Simulation summary

Crystal, Space group, System, Functional, Remark, Lowest optical phonon frequency at Γ (imaginary shown as negative) [cm^-1]
δ-CW, -, +4.5% shear strain between [0001] and [11-20], HSE06, -, 547.6
Ca3GeO, Imma, +0.75% biaxial strain in the (001) plane, MACE-MPA-0+D3(BJ) (machine-learned potential), -, -40.87
Mn4Pd3Cu, P4/mmm, -, r²SCAN, not the ground state, 75.90
GeSb2S2Te2, R3m, -, vdW-DF3-opt1, -, 33.91